DFT results

Task: estimate the DFT (PBEsol) result for the (11-20) face of BaHfAs2 (barium hafnium arsenide) [P63/mmc] (film thickness 8.0 Å).
Answer: surface energy 0.8 J/m2

Q: What does hybrid DFT (HSE06) give for the (110) face of La2H5 (lanthanum hydride) [I41/amd] (film thickness 9.7 Å) (remark: doubtful: it includes the strain energy of another functional's geometry)?
A: The surface energy is 0.8 J/m2.